Calculated properties

Q: What does CCSD(T)//ωB97X-D3(BJ) give for the reaction BiOCl(g) + e⁻ → BiO⁺(g) + Cl⁻(g) + e⁻ (remark: not checked against measurements)?
A: The thermochemical onset at 0 K is 7.34 eV.

Q: What does B2GP-PLYP-D3(BJ)//ωB97X-D3(BJ) give for the gas-phase dissociative electron attachment e⁻ + LiCp → Li + Cp⁻ (remark: not checked against measurements)?
A: The thermochemical onset at 0 K is 1.82 eV.